First-principles data

Q: What does r²SCAN on HSE06 geometries give for a Ti-for-Ga substitution paired with a Si-for-Ga substitution (TiGa–SiGa) in β-gallium sesquioxide (charge +1, spin 1/2, on the Ga site with 4 O at a mean 1.84 Å and the Ga site with 6 O at a mean 2.00 Å, about Cs symmetry, nucleus: Ti with 6 O at 1.96 to 2.14 Å, part of the defect and with the most spin) (remark: transition-metal guests' couplings missed their lab check; the orbital term is left out, and may be large; in a test radical the isotropic part was over 25% off the all-electron value)?
A: The ⁴⁷Ti anisotropic hyperfine coupling b (A∥ = a + 2b) is 15.6 MHz.

Q: What does RPBE//rev-vdW-DF2 give for H adatom on the Ir(211) surface with an initial B areal density of 3.7 nm⁻² (slab area 1.09 × 10⁻¹⁴ cm² per cell) (remark: the same calculation in rev-vdW-DF2 missed its lab check on clean surfaces)?
A: The E_form (ref. H2(g)) is -0.58 eV and the adsorption energy penalty vs. the clean surface (positive = weaker binding) is 0.06 eV.

Q: What does DFT (PBEsol) give for a single Ag adatom at a close-packed step of Ta(110) (remark: the same calculation in r2SCAN+rVV10 missed its lab check on barriers; the search for paths was incomplete)?
A: The upper-terrace surface diffusion activation energy, hop mechanism is 0.310 eV, the diffusion barrier for hopping along the lower step edge is 0.303 eV, the hopping barrier for interlayer transport down the step, measured from the upper-edge site is 0.514 eV and the Ehrlich–Schwöbel barrier via hopping (saddle-point energy at the step minus that on the terrace) is 0.399 eV.

Task: estimate the DD-r²SCAN result for a vanadium-for-Zr substitution in m-zirconium(IV) oxide (spin-polarized, total moment 1 μB at charge state 0 and 2 μB at charge state -1).
Answer: mass-weighted atomic displacement between the relaxed 0 and -1 charge states 2.97 amu^½ Å and maximum atomic displacement between charge states 0 and -1 0.23 Å

Task: estimate the HSE06-D3(BJ) result for the band of the Hf-Cl stretch of Cl bonded to Hf (one mode per cell) at the reacting site after the step O-HfCl3* + H2 → O-HfHCl2* + HCl (earlier: HfCl4 binds at O-H and loses Cl as HCl) on SiO2(101) (α-cristobalite, 4.9 single silanols/nm²) (computational cell 1.6 nm² in area) (remark: not checked against measurements; the product may have lower forms).
Answer: infrared band strength per cell for out-of-plane polarisation 37 km/mol

Q: What does r²SCAN+rVV10 give for the reaction Si2H6(g) → SiH3* + SiH3* (dissociative adsorption; the two halves go to the two atoms of one dimer) at whichever two nearby dimer atoms give the lowest path (bare Ge and bare Ge) on clean Ge(001)-2×1, strained by −3.0% in its plane (2.41 nm² cell)?
A: The r(Si-Ge) of the shorter of the two newly formed bonds in the final state is 2.37 Å and the newly formed Si-Ge bond length in the product (longer of two) is 2.38 Å.

Q: What does DD-PBE0 on HSE06 geometries give for an In monovacancy paired with a Mo-for-In substitution (VIn–MoIn) in bixbyite diindium trioxide (Ia-3, No. 206) (charge +1, spin 1/2, on the In site with 6 O at a mean 2.18 Å and the In site with 6 O at a mean 2.19 Å, about C1 symmetry, nucleus: In with 6 O at 2.15 to 2.20 Å, 4.51 Å from the atom with the most spin) (remark: this charge is never the stable one; the isotropic part lacks core polarization)?
A: The indium-115 isotropic HFC constant is -21.2 MHz and the anisotropic ¹¹⁵In hyperfine interaction constant b (A∥ = a + 2b) is 1.14 MHz.

Task: estimate the DFT (r2SCAN) result for a freestanding 1.05-nm-diameter nanowire oriented along the [010] direction of dinickel silicide (Ni2Si) (Pnma, No. 62) (Ni20Si10 per period, 30 atoms in total) (remark: magnetic here, unlike the bulk, perhaps spuriously; functionals differ widely on its moments; its moments gain little, and may vanish with more k-points).
Answer: largest local magnetic moment on any atom 0.21 μB, lowest site magnetic moment (largest moment taken as positive) -0.02 μB and Σμ_i over all atoms in the 30-atom cell 1.07 μB